With evGW0@r2SCAN, we obtain for BiSr$_{2}$SbO$_{6}$ (space group R$\bar{3}$) (at 4 GPa) a computed direct gap E$_{g}$,dir of 4.666 eV.
Calculations on Mg2Cd2HgSeTe4 (space group Cm) with LDA (remark: doubtful: it includes the strain energy of another functional's geometry) yield a ΔH$_{mix}$ relative to Cd$_{4}$HgSeTe$_{4}$ (Imm2) and Mg$_{4}$HgSeTe$_{4}$ (Imm2) of 1.944 meV atom⁻¹.
With GGA-PBEsol, we obtain for ordered Zr$_{0.25}$Ti$_{0.75}$Si (space group Cm) (-1% uniaxial strain along [100]) a V/N of 15 Å³ per atom.
In the lab, Mo (Im-3m) shows a = 3.147 Å (bcc, powder, 298 K, filings annealed 1000 C for 3 h) and a density of 10.2 g/cm³ (cubic). Calculations on body-centered cubic Mo with r²SCAN yield an a of 3.150 Å, a volumetric mass density of 10.20 g/cm^3, an average nearest-neighbor distance of 2.728 Å, a minimum first-shell distance around Mo of 2.728 Å and a longest Mo–neighbour distance in the first coordination sphere of 2.728 Å.